Formula	Symmetry	Method	Bulk modulus B0 [GPa]
ZnNa4TeO6	C2, no. 5	DFT (r2SCAN)	89
MnPd3O6	P2/m	r2SCAN+U	196
Co3Fe13	Pm-3m, no. 221	DFT (r2SCAN)	195
CaSr2Sb2	Ibam, no. 72	r2SCAN+rVV10	33